Calculated properties

crystal & system & method & remark & result \\
\hline
otherwise hydrogen-terminated Si(001) 2x1 surface & reaction SiH3CH3(g) → SiH3* + CH3* (dissociative adsorption) at the two atoms of one dimer (bare Ge and bare Ge), slab model with a 2.36 nm² lateral cell & r2SCAN+rVV10 & - & TS distance between the Si and Ge atoms that become bonded 3.19 Å; TS distance between the C and Ge atoms that become bonded 2.23 Å; TS bond length of the Si–C bond that is cleaved 2.36 Å; lower bound on the imaginary mode frequency at the first-order saddle point 322 1/cm \\
clean adatom-covered Ge(111)-(2×2) surface & reaction Si2H6(g) → SiH3* + SiH3* (dissociative adsorption; SiH3 goes to the Ge adatom and SiH3 to the Ge rest atom) at an adatom and the nearest rest atom (bare Ge and bare Ge), slab model with a 1.66 nm² lateral cell & r2SCAN+rVV10 & - & distance between Si and Ge at the transition state, the shorter of two bonds the reaction forms 2.69 Å; TS bond distance Si-Ge, longer of the two bonds formed in the reaction 2.80 Å; R(Si-Si) in the transition-state geometry, bond broken 2.60 Å; lower bound on the imaginary mode frequency at the first-order saddle point 261 1/cm \\
clean Si0.75Ge0.25(001)-2×1, strained to the lattice of Si (−1.0%) & reaction SiH2Cl2(g) → SiHCl2* + H* (dissociative adsorption) at the two atoms of one dimer (bare Ge and bare Ge), 2.36 nm² cell & r2SCAN+rVV10 & one random arrangement of the alloy & TS distance between the Si and Ge atoms that become bonded 2.84 Å; TS distance between the H and Ge atoms that become bonded 1.77 Å; TS bond length of the Si–H bond that is cleaved 1.63 Å; lower bound on the imaginary mode frequency at the first-order saddle point 157 1/cm \\